C10H6O2N2F6 (space group P-1); r2SCAN+rVV10; Vzz at the O nucleus: -15.0 ×10²¹ V/m²; EFG asymmetry (O): 0.27; magnitude of the O quadrupole coupling constant: 9.31 MHz; highest nuclear quadrupole resonance frequency of oxygen: 2.75 MHz; Vzz at the N nucleus: -6.29 ×10²¹ V/m²; EFG asymmetry (N): 0.43
Na₃Mg(CO₃)(PO₄) (space group P2₁/m); r2SCAN shifted to the HSE06 gap; direct absorption edge (α = 1 μm⁻¹): 7.62 eV; calculated E_onset − Eg: 1.10 eV; direct absorption edge (α = 10 μm⁻¹): 8.25 eV; 589 nm absorption coefficient due to k-conserving transitions: 0.00 per μm; maximum theoretical PV efficiency for a 0.5-micrometer-thick absorber (direct absorption only): 0.0 %
La8Co2C (space group C2/m); r2SCAN; shear modulus G: 9.9 GPa; Young's modulus (Y): 25.7 GPa; ν: 0.30; crystal density: 6.22 g/cm^3; K: 19.2 GPa; universal anisotropy index (5G_V/GR + KV/KR − 6): 2.7
Na2Cu2ThS4 (space group C2/m); r2SCAN; hole effective mass along b: 0.45 mₑ; effective mass of holes at 6° to the a-axis: 5.1 mₑ; hole effective mass at 6° from the c* axis: 28 mₑ
NiMnTeO₆ (space group P4₂nm); r2SCAN+U; compression modulus: 207 GPa
K₂UZr₂Te₆ (space group C2/m); r2SCAN+rVV10; magnitude of the Zr quadrupole coupling constant: 11.0 MHz; highest nuclear quadrupole resonance frequency of zirconium: 3.30 MHz
MoFe₃ (space group P4/mmm); r2SCAN; atomic volume: 12.6 Å³ per atom
Li₂CeBr₆ (space group P3̄1m); r2SCAN + spin-orbit coupling; spin splitting of the valence band: 0.00 meV; linear spin-splitting coefficient for holes: 0.00 eV Å; CB spin splitting: 0.00 meV; coefficient α of the linear-in-k spin splitting in the conduction band: 0.00 eV Å
MnAt₂O₆ (space group P2₁); r2SCAN+U; conduction-band effective mass along b: 0.79 mₑ; electron m* at 20° relative to [101]: 1.3 mₑ; electron m* at 9° relative to [101̄]: 1.4 mₑ
Zr₃MnAl₃Ge₂ (space group P6̄2m); r2SCAN; Zr 4d orbital occupancy per atom: 3.2; Zr 4d-band center vs. EF (occupied states): -2.56 eV; Mn 3d orbital occupancy per atom: 6.0; Mn 3d-band center vs. EF (occupied states): -1.86 eV; Al 3p orbital occupancy per atom: 2.2; Al 3p-band center vs. EF (occupied states): -3.96 eV
NaCmBr4 (space group P-1); r2SCAN+rVV10 shifted to the HSE06 gap; RI (long-wavelength limit): 1.87; high-frequency dielectric constant: 3.49; real refractive index (589 nm): 1.90; double refraction at long wavelengths: 0.032; optical anisotropy Δn (589 nm): 0.035; reciprocal dispersive power: 34
ThCuIn (space group F-43m); r2SCAN; partial DOS of Th 6d states at EF per eV and Th atom: 0.077; partial DOS of Th 5f states at EF per eV and Th atom: 0.045; partial DOS of Cu 3d states at EF per eV and Cu atom: 0.015; partial DOS of In 5s states at EF per eV and In atom: 0.001; partial DOS of In 5p states at EF per eV and In atom: 0.14